Simulation summary

rocksalt cadmium oxide, (110) slab, thickness t = 6.6 Å by PBEsol+SOC -> electronic density of states near the Fermi level (within about 0.2 eV) 0.206 states/eV per atom
tetragonal SiS2 in I-42d, (110) surface, 6.0 Å film by DFT-PBE -> conduction band minimum below the vacuum level 4.48 eV